Computed values

Calculations on the (210) surface plane of cubic intermetallic ScIrZnGa (F-43m, No. 216) with r2SCAN yield a surface energy γ of 1.18 J m-2. With r2SCAN, we obtain for trigonal tin silicide (Sn2Si) (P-3m1, No. 164) a calculated density of 4.91 g cm⁻³, a decomposition energy (negative if stable) of 212 meV per atom, an E_coh of 3.52 eV atom⁻¹ and an electronic density of states at the Fermi level N(EF) of 0.09 per eV per atom. With PBEsol, we obtain for Zr3O (Cmc21) a B0 of 140 GPa. Calculations on orthorhombic bismuth aluminum oxide (BiAlO3) (P212121, No. 19) with r2SCAN yield a calculated density of 6.28 g cm⁻³, a decomposition energy (negative if stable) of 138 meV per atom and an E_coh of 5.04 eV atom⁻¹. As measured, BiAlO3 (perovskite, R3c) has a density of 8.201 g/cm³ (from unit-cell volume). Calculations on rhombohedral tantalum niobium selenide (TaNb2Se5) (R3m, No. 160) with r2SCAN+rVV10 yield a calculated density of 7.44 g cm⁻³, a decomposition energy (negative if stable) of -6 meV per atom, an E_coh of 5.44 eV atom⁻¹ and an electronic density of states at the Fermi level N(EF) of 0.34 per eV per atom. With r2SCAN+U, we obtain for cubic calcium copper oxide (CaCu3O4) (Pm-3n, No. 223) a calculated energy gap of 0.84 eV. With r2SCAN+rVV10, we obtain for Ag2CoGe2Te5 (Pc) an E_f of -0.06 eV atom⁻¹. Calculations on BeZnGe2As4 (I-42m) with r2SCAN yield a G-modulus of 51 GPa and an elastic modulus of 124 GPa.